Computed values

ordered Ga1.5Al0.5O3 (Cm, No. 8), under 4 GPa pressure; GGA-PBE; V/N: 10.5 Å^3/atom
Ge2SbInTe5 (P3m1, No. 156), under biaxial strain of +1.2% in the (0001) plane; r2SCAN+rVV10; V/N: 29.7 Å^3/atom
MnFePd2 (I-4m2, No. 119); PET-OMat-S (machine-learned potential); V/N: 14.4 Å^3/atom
ordered Zn0.5Hg0.5S (P4/mmm, No. 123); GGA-PBE; V/N: 19.3 Å^3/atom